Simulation summary

1. Ba3MgCd3Au4 in Cm: SevenNet-0 (machine-learned potential) Voigt–Reuss–Hill shear modulus 11.04 GPa, VRH Young's modulus 30.16 GPa, maximum zone-centre phonon frequency ω_max of the modelled cell 191.5 cm⁻¹, ΔE_mix vs. Immm Ba3Mg4Au4 and Immm Ba3Cd4Au4 -7.445 meV/atom, Poisson's ratio (Hill) 0.367, longitudinal acoustic velocity (polycrystalline average) 2.509 km s⁻¹
2. SnGeSb4Te8 in Pm: rVV10 Voigt–Reuss–Hill shear modulus 19.84 GPa, VRH Young's modulus 49.70 GPa, Poisson's ratio (Hill) 0.252
3. Ta2Ti3WRu6 in Immm: PET-OMat-S (machine-learned potential) Voigt–Reuss–Hill shear modulus 83.58 GPa, VRH Young's modulus 223.4 GPa, maximum zone-centre phonon frequency ω_max of the modelled cell 262.5 cm⁻¹, ΔE_mix vs. Immm Ta5WRu6 and Immm Ti5WRu6 36.01 meV/atom, Poisson's ratio (Hill) 0.337, longitudinal acoustic velocity (polycrystalline average) 5.366 km s⁻¹
4. Cs3KNa4Se2Te2 in I4mm: PET-OMat-S (machine-learned potential) Voigt–Reuss–Hill shear modulus 8.01 GPa, VRH Young's modulus 20.41 GPa, maximum zone-centre phonon frequency ω_max of the modelled cell 190.9 cm⁻¹, ΔE_mix vs. P4mm K2Na2SeTe and P4mm Cs2Na2SeTe 4.896 meV/atom, Poisson's ratio (Hill) 0.273, longitudinal acoustic velocity (polycrystalline average) 2.699 km s⁻¹
5. Ga2CrAlO6 in R3: SevenNet-l3i5 (machine-learned potential) Voigt–Reuss–Hill shear modulus 95.88 GPa, VRH Young's modulus 248.6 GPa, second-order elastic constant C11 355.5 GPa, second-order elastic constant C12 157.0 GPa, second-order elastic constant C13 122.4 GPa, second-order elastic constant C33 322.4 GPa
6. Cs2CaZn2Se3S in Cm: HSE06 hybrid DFT Voigt–Reuss–Hill shear modulus 16.01 GPa, VRH Young's modulus 39.76 GPa, ΔE_mix vs. C2/m Cs2CaZn2S4 and C2/m Cs2CaZn2Se4 8.399 meV/atom, Poisson's ratio (Hill) 0.242, longitudinal acoustic velocity (polycrystalline average) 3.262 km s⁻¹, S-wave velocity of the polycrystalline material 1.904 km s⁻¹
7. TaWN in P31m: MACE-MPA-0 (machine-learned potential) Voigt–Reuss–Hill shear modulus 100.2 GPa, VRH Young's modulus 267.2 GPa, second-order elastic constant C11 382.2 GPa, second-order elastic constant C12 184.3 GPa, second-order elastic constant C13 220.2 GPa, second-order elastic constant C33 393.6 GPa
8. KRbAsOF5 in Imm2: SevenNet-l3i5 (machine-learned potential) Voigt–Reuss–Hill shear modulus 6.98 GPa, VRH Young's modulus 18.07 GPa, maximum zone-centre phonon frequency ω_max of the modelled cell 845.9 cm⁻¹, ΔE_mix vs. I4mm Rb2AsOF5 and I4mm K2AsOF5 2.756 meV/atom, Poisson's ratio (Hill) 0.294, longitudinal acoustic velocity (polycrystalline average) 2.741 km s⁻¹
9. In4PAsSb2 in P3m1: MACE-MPA-0 (machine-learned potential) Voigt–Reuss–Hill shear modulus 19.46 GPa, VRH Young's modulus 51.29 GPa, second-order elastic constant C11 72.40 GPa, second-order elastic constant C12 37.78 GPa, second-order elastic constant C13 28.23 GPa, second-order elastic constant C33 89.63 GPa
10. Nb5VMoMn in Amm2: SevenNet-0 (machine-learned potential) Voigt–Reuss–Hill shear modulus 28.12 GPa, VRH Young's modulus 80.35 GPa, maximum zone-centre phonon frequency ω_max of the modelled cell 222.6 cm⁻¹, ΔE_mix vs. Cmmm Nb6MoMn and Cmmm V6MoMn 29.06 meV/atom, Poisson's ratio (Hill) 0.429, longitudinal acoustic velocity (polycrystalline average) 5.183 km s⁻¹
11. Y3Pt2PdIn2Sn in Amm2: PET-OMat-S (machine-learned potential) Voigt–Reuss–Hill shear modulus 44.14 GPa, VRH Young's modulus 114.4 GPa, Poisson's ratio (Hill) 0.296, longitudinal acoustic velocity (polycrystalline average) 4.039 km s⁻¹, S-wave velocity of the polycrystalline material 2.172 km s⁻¹, Debye temperature ΘD from the average sound velocity 258.0 K
12. HfGeO4 in P4/nbm: SevenNet-0 (machine-learned potential) Voigt–Reuss–Hill shear modulus 70.13 GPa, VRH Young's modulus 191.5 GPa, second-order elastic constant C11 342.4 GPa, second-order elastic constant C12 206.3 GPa, second-order elastic constant C13 146.4 GPa, second-order elastic constant C33 451.7 GPa
13. Sr3Pd2Sn3 in C2/m: PET-MAD-S 1.6 (machine-learned potential) Voigt–Reuss–Hill shear modulus 19.66 GPa, VRH Young's modulus 50.85 GPa, Poisson's ratio (Hill) 0.294, longitudinal acoustic velocity (polycrystalline average) 3.317 km s⁻¹, S-wave velocity of the polycrystalline material 1.793 km s⁻¹, Debye temperature ΘD from the average sound velocity 195.7 K
14. HfNi2Te3 in C2/m: PET-OMat-S (machine-learned potential) Voigt–Reuss–Hill shear modulus 21.23 GPa, VRH Young's modulus 55.34 GPa, Poisson's ratio (Hill) 0.303, longitudinal acoustic velocity (polycrystalline average) 3.053 km s⁻¹, S-wave velocity of the polycrystalline material 1.623 km s⁻¹, Debye temperature ΘD from the average sound velocity 189.0 K
15. V2AlN in R-3m: PET-OMat-S (machine-learned potential) Voigt–Reuss–Hill shear modulus 59.57 GPa, VRH Young's modulus 158.2 GPa, second-order elastic constant C11 244.7 GPa, second-order elastic constant C12 69.86 GPa, second-order elastic constant C13 112.5 GPa, second-order elastic constant C33 336.2 GPa
16. LaZnPS in R-3m: MACE-MPA-0 (machine-learned potential) Voigt–Reuss–Hill shear modulus 22.85 GPa, VRH Young's modulus 61.36 GPa, second-order elastic constant C11 91.39 GPa, second-order elastic constant C12 55.16 GPa, second-order elastic constant C13 50.85 GPa, second-order elastic constant C33 89.09 GPa
17. Y8Al in I4/mmm: PET-OMAD-S (machine-learned potential) Voigt–Reuss–Hill shear modulus 25.07 GPa, VRH Young's modulus 62.46 GPa, second-order elastic constant C11 75.31 GPa, second-order elastic constant C12 15.28 GPa, second-order elastic constant C13 30.78 GPa, second-order elastic constant C33 64.41 GPa
18. V2MoFe in Fm-3m: PET-OMat-S (machine-learned potential) Voigt–Reuss–Hill shear modulus 97.21 GPa, VRH Young's modulus 251.8 GPa, second-order elastic constant C11 379.8 GPa, second-order elastic constant C12 117.4 GPa, second-order elastic constant C44 79.41 GPa, Poisson's ratio (Hill) 0.295
19. Ta3V2Pd in Cmmm: MACE-MPA-0 (machine-learned potential) Voigt–Reuss–Hill shear modulus 59.05 GPa, VRH Young's modulus 160.3 GPa, maximum zone-centre phonon frequency ω_max of the modelled cell 188.2 cm⁻¹, ΔE_mix vs. Cmmm V5Pd and Cmmm Ta5Pd -6.025 meV/atom, Poisson's ratio (Hill) 0.357, longitudinal acoustic velocity (polycrystalline average) 4.533 km s⁻¹
20. Cs3Tl2GaO6 in C2/m: SevenNet-0 (machine-learned potential) Voigt–Reuss–Hill shear modulus 14.69 GPa, VRH Young's modulus 41.21 GPa, ΔE_mix vs. R-3m CsTlO2 and R-3m CsGaO2 4.141 meV/atom, Poisson's ratio (Hill) 0.403, longitudinal acoustic velocity (polycrystalline average) 3.447 km s⁻¹, S-wave velocity of the polycrystalline material 1.391 km s⁻¹
21. BaSr5N3H3 in P31m: DFT (PBEsol) Voigt–Reuss–Hill shear modulus 24.36 GPa, VRH Young's modulus 60.76 GPa, maximum zone-centre phonon frequency ω_max of the modelled cell 741.0 cm⁻¹, ΔE_mix vs. P-3m1 Ba2NH and P-3m1 Sr2NH 1.459 meV/atom, Poisson's ratio (Hill) 0.247, longitudinal acoustic velocity (polycrystalline average) 4.054 km s⁻¹
22. CsBaIrH6 in F-43m: vdW-DF Voigt–Reuss–Hill shear modulus 9.45 GPa, VRH Young's modulus 25.50 GPa, second-order elastic constant C11 47.53 GPa, second-order elastic constant C12 18.63 GPa, second-order elastic constant C44 7.06 GPa
23. Mn2Fe3Pt2Ni3 in P4mm: MACE-MPA-0 (machine-learned potential) (remark: not the ground state) Voigt–Reuss–Hill shear modulus 68.64 GPa, VRH Young's modulus 181.4 GPa, second-order elastic constant C11 254.5 GPa, second-order elastic constant C12 77.43 GPa, second-order elastic constant C13 163.8 GPa, second-order elastic constant C33 229.6 GPa
24. RhPt2Cu8 in C2/m: MACE-MPA-0 (machine-learned potential) Voigt–Reuss–Hill shear modulus 52.19 GPa, VRH Young's modulus 140.9 GPa, Poisson's ratio (Hill) 0.350, longitudinal acoustic velocity (polycrystalline average) 4.403 km s⁻¹, S-wave velocity of the polycrystalline material 2.115 km s⁻¹, Debye temperature ΘD from the average sound velocity 301.4 K
25. CdAt2 in R-3m: PET-MAD-S 1.6+D3(BJ) (machine-learned potential) Voigt–Reuss–Hill shear modulus 9.26 GPa, VRH Young's modulus 23.78 GPa, second-order elastic constant C11 34.74 GPa, second-order elastic constant C12 14.73 GPa, second-order elastic constant C13 10.81 GPa, second-order elastic constant C33 26.04 GPa
26. Hg2Zn3Te5 in R3m: Stillinger-Weber (force field) Voigt–Reuss–Hill shear modulus 17.75 GPa, VRH Young's modulus 47.49 GPa, second-order elastic constant C11 79.33 GPa, second-order elastic constant C12 38.48 GPa, second-order elastic constant C13 33.35 GPa, second-order elastic constant C33 71.44 GPa
27. Ti6CoNi5 in C2/m: MACE-MPA-0 (machine-learned potential) Voigt–Reuss–Hill shear modulus 36.47 GPa, VRH Young's modulus 101.0 GPa, maximum zone-centre phonon frequency ω_max of the modelled cell 280.1 cm⁻¹, Poisson's ratio (Hill) 0.385, longitudinal acoustic velocity (polycrystalline average) 5.532 km s⁻¹, S-wave velocity of the polycrystalline material 2.389 km s⁻¹
28. Mg5Zr4 in I4/mmm: PET-OMAD-S (machine-learned potential) Voigt–Reuss–Hill shear modulus 24.04 GPa, VRH Young's modulus 62.88 GPa, second-order elastic constant C11 81.68 GPa, second-order elastic constant C12 28.52 GPa, second-order elastic constant C13 51.46 GPa, second-order elastic constant C33 66.70 GPa
29. Ru5Sn7 in I4mm: DFT (PBEsol) Voigt–Reuss–Hill shear modulus 56.40 GPa, VRH Young's modulus 149.9 GPa, second-order elastic constant C11 233.6 GPa, second-order elastic constant C12 115.8 GPa, second-order elastic constant C13 108.3 GPa, second-order elastic constant C33 191.0 GPa
30. half-Heusler HfIrAs in F-43m: PET-OMat-S+D3(BJ) (machine-learned potential) Voigt–Reuss–Hill shear modulus 51.91 GPa, VRH Young's modulus 139.9 GPa, second-order elastic constant C11 205.7 GPa, second-order elastic constant C12 127.6 GPa, second-order elastic constant C44 62.79 GPa, Poisson's ratio (Hill) 0.348
31. MoVC2 in P-3m1: PET-OMat-S (machine-learned potential) Voigt–Reuss–Hill shear modulus 183.8 GPa, VRH Young's modulus 458.9 GPa, second-order elastic constant C11 486.1 GPa, second-order elastic constant C12 141.1 GPa, second-order elastic constant C13 224.2 GPa, second-order elastic constant C33 638.7 GPa
32. CsKLaBiSe4 in P2/m: SevenNet-0 (machine-learned potential) Voigt–Reuss–Hill shear modulus 12.66 GPa, VRH Young's modulus 33.07 GPa, maximum zone-centre phonon frequency ω_max of the modelled cell 146.2 cm⁻¹, ΔE_mix vs. P2/m Cs2LaBiSe4 and P2/m K2LaBiSe4 15.73 meV/atom, Poisson's ratio (Hill) 0.306, longitudinal acoustic velocity (polycrystalline average) 3.008 km s⁻¹